First-principles data

- γ′-GaSe (R-3m), sheet, 2 layers: PET-OMAD-S+D3(BJ) (machine-learned potential) cleavage energy 0.5 J/m²
- TlCaTeI (R3m), free-standing 2D crystal, 1 layer: r2SCAN+rVV10 cleavage energy 0.3 J/m²
- GeC (P2/m), sheet, 1 layer: rVV10 cleavage energy 0.5 J/m²
- PH₄Br (P4/nmm), free-standing 2D crystal, 1 layer: rVV10 cleavage energy 0.6 J/m²
- SnGeSSe₃ (P2₁/m), free-standing 2D crystal, 2 layers: DFT (LDA) cleavage energy 0.2 J/m²
- LaFI₂ (P6₃/mmc), free-standing 2D crystal, 4 layers: BLYP+D3(BJ) cleavage energy 0.5 J/m²
- Sn₂MgO₃ (Pmmn), free-standing 2D crystal, 1 layer: r2SCAN+D3(BJ) cleavage energy 0.4 J/m²
- PtS₂ (R3̄m), free-standing 2D crystal, 3 layers: r2SCAN+D3(BJ) cleavage energy 0.4 J/m²
- SnGeTe₃ (P3̄1m), free-standing 2D crystal, 1 layer: DFT (LDA) cleavage energy 0.3 J/m²
- FeMnS₂ (P4̄m2), free-standing 2D crystal, 2 layers: rVV10 (remark: doubtful) cleavage energy 0.4 J/m²
- CdI2-type SiS₂, free-standing 2D crystal, 2 layers: PET-OMat-S+D3(BJ) (machine-learned potential) cleavage energy 0.3 J/m²
- GaSF (Pnnm), free-standing 2D crystal, 4 layers: rVV10 cleavage energy 0.5 J/m²
- In₆TeS₃Se₂ (Cm), free-standing 2D crystal, 1 layer: PET-OMAD-S+D3(BJ) (machine-learned potential) cleavage energy 0.5 J/m²
- In4Ga2Te3Se3 (Cm), sheet, 1 layer: PET-OMat-S+D3(BJ) (machine-learned potential) cleavage energy 0.3 J/m²
- BiPd₅Se₂ (I4/mmm), free-standing 2D crystal, 1 layer: rVV10 cleavage energy 0.6 J/m²
- SnZrHfSe₆ (R3), free-standing 2D crystal, 1 layer: r2SCAN+D3(BJ) cleavage energy 0.3 J/m²